First-principles data

Task: estimate the r2SCAN+rVV10 with HSE06 band edges result for P63/mmc InGaO3(11-20) on top of Pm-3m SrTiO3(110).
Answer: valence-band offset (InGaO3 minus SrTiO3) -0.694 eV and conduction-band offset (InGaO3 minus SrTiO3) -0.732 eV